DFT results

* FeRu3Zn2Pb2 (I4mm): LDA density of states at the Fermi level 0.943 states/eV per atom, spin polarisation near the Fermi level -50.19 %, largest spin moment on one atom 2.419 μB
* Ba2TiNbO6 (P4/mmm): r²SCAN density of states at the Fermi level 0.223 states/eV per atom